According to MACE-MPA-0 (machine-learned potential), trigonal LaScNi2Al2 (P-3m1, No. 164) has a wavenumber of the lowest-lying optical phonon at the Brillouin zone centre (negative if imaginary) of 66.29 cm⁻¹.
At the SevenNet-0 (machine-learned potential) level, V3Pb (Cmcm) (remark: doubtful) shows a wavenumber of the lowest-lying optical phonon at the Brillouin zone centre (negative if imaginary) of 46.73 cm⁻¹.
At the HSE12s+SOC level, tetragonal ZrZnGa2 (P4/mmm, No. 123) (at p = 1.5 GPa) shows a wavenumber of the lowest-lying optical phonon at the Brillouin zone centre (negative if imaginary) of 132.4 cm⁻¹.
According to HSE12s, orthorhombic TiCuGaAl (Pmmm, No. 47) (lattice fixed to that of HfCuGaAl) has a wavenumber of the lowest-lying optical phonon at the Brillouin zone centre (negative if imaginary) of 103.2 cm⁻¹.
According to DFT-HSE06, tetragonal CaV2Ga4 (I4/mmm, No. 139) has a wavenumber of the lowest-lying optical phonon at the Brillouin zone centre (negative if imaginary) of 122.0 cm⁻¹.
At the r2SCAN+rVV10 level, monoclinic GeSH2 (Cm, No. 8) (remark: doubtful: it relaxed to a cell whose proportions differ from the given one's by over 8%) shows a wavenumber of the lowest-lying optical phonon at the Brillouin zone centre (negative if imaginary) of 78.56 cm⁻¹.
According to DFT-r2SCAN, rhombohedral Sn4MgSe2Te3 (R3m, No. 160) (lattice fixed to that of Pb4MgSe2Te3) has a wavenumber of the lowest-lying optical phonon at the Brillouin zone centre (negative if imaginary) of 17.80 cm⁻¹.
At the DFT-PBEsol level, tetragonal In4GeS3 (I4/mmm, No. 139) shows a wavenumber of the lowest-lying optical phonon at the Brillouin zone centre (negative if imaginary) of 48.94 cm⁻¹.
According to DFT-HSE06, chalcopyrite CuInTe2 (biaxially strained by -1% in the (110) plane) has a wavenumber of the lowest-lying optical phonon at the Brillouin zone centre (negative if imaginary) of 50.56 cm⁻¹.
According to DFT (LDA), Cu2CdSnSe3Te (Cm) has a wavenumber of the lowest-lying optical phonon at the Brillouin zone centre (negative if imaginary) of 46.76 cm⁻¹.
At the rVV10 level, hexagonal WSnMo2S8 (P-6m2, No. 187) shows a wavenumber of the lowest-lying optical phonon at the Brillouin zone centre (negative if imaginary) of 14.21 cm⁻¹.
At the DFT-r2SCAN level, tetragonal Cd2BeS2Te (I-4m2, No. 119) shows a wavenumber of the lowest-lying optical phonon at the Brillouin zone centre (negative if imaginary) of 34.58 cm⁻¹.
At the DFT-PBEsol level, La2PtCu (Amm2) (-1.2% biaxial strain in the (100) plane) shows a wavenumber of the lowest-lying optical phonon at the Brillouin zone centre (negative if imaginary) of 69.76 cm⁻¹.
At the DFT-PBEsol level, orthorhombic FrCs3Br4 (Cmmm, No. 65) (-2.25% biaxial strain parallel to (010), zero out-of-plane strain) shows a wavenumber of the lowest-lying optical phonon at the Brillouin zone centre (negative if imaginary) of 21.42 cm⁻¹, an average high-frequency dielectric constant of 2.757 and a n∞ (orientational average) of 1.660.
At the DFT-r2SCAN level, Ba3InN3 (P63/m) shows a wavenumber of the lowest-lying optical phonon at the Brillouin zone centre (negative if imaginary) of 68.25 cm⁻¹, a mean κ_lat (T = 300 K) of 2.032 W/(m K), a lattice thermal conductivity perpendicular to the c axis at room temperature of 1.724 W/(m K), a lattice thermal conductivity κL along c at room temperature of 2.647 W/(m K) and an average lattice thermal conductivity of the isotopically pure crystal at room temperature of 2.034 W/(m K).
According to DFT-PBEsol, In2Al2PAs3 (P-4m2) (+2% biaxial strain in the (110) plane, other dimensions held) has a wavenumber of the lowest-lying optical phonon at the Brillouin zone centre (negative if imaginary) of 57.71 cm⁻¹.